Calculated properties

compound; space group; system; theory; result
rhombohedral CsScS2; R-3m; -; HSE; "calculated smallest direct gap 3.45 eV; calculated band gap with SOC 2.55 eV"
Mg3Si2; P4/mbm; -; revTPSS; formation energy -0.11 eV atom⁻¹
(111)-oriented monoclinic Sr5Ga6O14 surface; P2_1/c; -; r²SCAN; surface energy γ 0.98 J/m^2
(102)-oriented tetragonal La2MoO6 surface; I4_1/acd; -; r2SCAN+rVV10; surface energy γ 0.99 J/m^2
monoclinic Ba7PdTa16O48; C2; non-spin-polarized; B3LYP; formation energy -3.20 eV atom⁻¹
La3YO6; R-3; -; HSE; "calculated smallest direct gap 5.38 eV; calculated band gap with SOC 5.37 eV"
(21-31)-oriented rhombohedral Dy2Cu12Ga5 surface; R-3m; -; r²SCAN; surface energy γ 1.41 J/m^2
triclinic Ca4Ti3SnSi4O20; P-1; -; r²SCAN; formation energy -3.18 eV atom⁻¹